DFT results

Compound; System; Method; Result
CO2 on an otherwise clean Rh(111) surface; undissociated, 1.01 molecules/nm²; rev-vdW-DF2; shortest bond length between an C atom of the adsorbate and an Rh atom of the surface 2.06 Å
CH2CHCH adsorbed on RhAl(110) exposing both Al and Rh atoms; -; rev-vdW-DF2; "closest C(ads)–Rh(surf) contact 2.10 Å; closest C(ads)–Al(surf) contact 2.19 Å; d_max(C-H) within the adsorbate 1.11 Å; longest carbon-carbon bond length in the adsorbate 1.47 Å"